Computed values

Ge1 Se1 Sn1 in P4/nmm, tetragonal; PBEsol; cell volume per atom 22.7 Å³/atom
Ba1 Pb3 S4 in Cmmm, orthorhombic; PBEsol (remark: doubtful); effective mass of electrons 0.16 mₑ